{"formula": "α-gallium nitride", "case": "Ge on the N site (Ge_N), charge +1, spin 1, about C3v symmetry, nucleus: Ga with 4 N at 1.96 Å, 3.31 Å from the atom with the most spin", "xc": "DD-PBE0 on HSE06 geometries", "⁶⁹Ga nuclear quadrupole coupling eQV_zz/h [MHz]": 0.90, "spin-up minus spin-down electron count in the atom's Voronoi cell [electrons]": -0.003}